Simulation summary

PET-OMat-S (machine-learned potential) run on CsTlTaCl6 [P3m1, No. 156] (remark: doubtful: the cell and its end members may not have kept one structure) finished: ΔH_mix relative to Cs2TaCl6 (P-3m1) and Tl2TaCl6 (P-3m1) = -2.561 meV per atom